Simulation summary

a Ga dangling bond (backed by three N) with added OH near the interface of Si3N4 on the polar faces of Al0.25Ga0.75N, 0.6 Å into the Al0.25Ga0.75N from interface 1, the metal face, (0001), of Al0.25Ga0.75N against Si3N4 / HSE06 hybrid DFT (remark: one site in one model; the site was built around H, so may be tight; a lower structure may be missing; the passivant also bonds to other atoms; its depth differs with its charge; not checked against measurements) / reaction energy for passivation exchanging atoms with gas-phase O2 and H2, Fermi level at mid-gap of Al0.25Ga0.75N, exothermic negative: -3.95 eV / ΔE_pass for H2O → 1/2 H2 passivation (exothermic < 0), E_F at midgap of Al0.25Ga0.75N: -1.34 eV